First-principles data

Calculations on Mg₂B (space group P3̄m1) with r²SCAN yield a bulk resistivity × MFP, c direction of 16.38 10⁻¹⁶ Ω m².
Calculations on Au₃P₂ (space group P4̄m2) with PBEsol yield a bulk resistivity × MFP, c direction of 15.85 10⁻¹⁶ Ω m².